DFT results

According to r2SCAN meta-GGA, Zr at the Σ13 (31-40)[0001] symmetric tilt grain boundary in hcp Ru (substituting on the most compressed Ru site, one solute atom per 0.83 nm²) (remark: this method missed its lab check) has an impurity segregation energy with respect to the substitutional position in bulk Ru (negative = attractive) of -0.28 eV.
At the RPBE level, interfacial Cr at coincident Ru(0001)/TaN(0001) (WC type, Ta-terminated) (1 solute per 1.01 nm², 16:13 surface unit cell match, twist angle 13.9°, TaN strain 2.2% and 2.2%) (remark: not checked against measurements; an idealized interface, with no sites tried inside the TaN) shows a lowest segregation energy, referenced to a substitutional site in bulk Ru (negative values favour segregation) of -0.06 eV.
At the DFT (PBEsol) level, interfacial Zn at coincident Ru(0001)/TiN(001) (1 solute per 1.01 nm², 16:11 surface unit cell match, twist angle 4.3°, TiN strain 3.1% and -0.2%) (remark: not checked against measurements; an idealized interface, with no sites tried inside the TiN) shows a lowest segregation energy, referenced to a substitutional site in bulk Ru (negative values favour segregation) of -1.24 eV.
At the DFT (PBEsol) level, Mg segregated to the coincidence interface between Ru(0001) and Si-terminated 3C-SiC(111) (1 solute per 0.76 nm², 4:3 surface unit cell match, twist angle 30°, SiC strain 1.4% and 1.4%) (remark: not checked against measurements; an idealized interface, with no sites tried inside the SiC) shows a lowest segregation energy, referenced to a substitutional site in bulk Ru (negative values favour segregation) of -1.16 eV.
At the r2SCAN meta-GGA level, Pd at the coincidence interface of Ru(0001) with bcc Ta(110) (substituting on the most compressed Ru site, one solute atom per 0.76 nm², matched at 6:5 surface cells, rotated by 19.5°, Ta strained by 0.2% and -1.8%) (remark: not checked against measurements; an idealized interface, with no sites tried inside the Ta) shows an impurity segregation energy with respect to the substitutional position in bulk Ru (negative = attractive) of -0.06 eV.
At the r2SCAN meta-GGA level, Ti segregated to the coincidence interface between Ru(0001) and O-terminated alpha-quartz SiO2(0001) (1 solute per 0.82 nm², 13:4 surface unit cell match, twist angle 13.9°, SiO2 strain -0.9% and -0.9%) (remark: not checked against measurements; an idealized interface, with no sites tried inside the SiO2) shows a lowest segregation energy, referenced to a substitutional site in bulk Ru (negative values favour segregation) of -3.42 eV.
According to DFT (PBEsol), Ag at the Ru(0001)/Ti(0001) coincidence interface (one solute atom per 1.01 nm², with Ti strained 2.2% and 2.2% to fit a 16:13 surface-cell match at 13.9° rotation) (remark: not checked against measurements; an idealized interface, with no sites tried inside the Ti; a lower structure may exist) has a lowest segregation energy, referenced to a substitutional site in bulk Ru (negative values favour segregation) of -0.81 eV.